Compound	Space group	Functional	Remark	Result
La5Al2Sn5	C2/m	r2SCAN	-	DOS at E<sub>F</sub> 0.44 per eV per atom
InNiMg	Fddd, #70	r2SCAN	metallic, and in good metals electrons carry most of the heat	ratio of bulk to shear moduli (K/G) 2.31; longitudinal sound velocity v<sub>L</sub> 4.65 km/s; shear sound velocity 2.43 km/s; mean sound speed 2.72 km/s; Debye characteristic temperature 314 K; glass limit of κ<sub>lat</sub> 0.80 W/(m·K)
Al<sub>2</sub>Pt<sub>3</sub>Pd<sub>3</sub>	Pmmm, #47	r2SCAN	-	per-atom electron population of the occupied Pd(4d) states 9.3; centroid of the occupied Pd 4d PDOS (E<sub>F</sub> = 0) -3.07 eV; per-atom electron population of the occupied Pt(5d) states 9.0; centroid of the occupied Pt 5d PDOS (E<sub>F</sub> = 0) -3.30 eV; per-atom electron population of the occupied Al(3p) states 2.0; centroid of the occupied Al 3p PDOS (E<sub>F</sub> = 0) -4.46 eV
AgRbCs<sub>2</sub>Cl<sub>4</sub>	Cmcm, #63	r²SCAN+rVV10	-	hole mass along the a-axis 6.9 m_0; m<sub>h</sub>* along c 22 m_0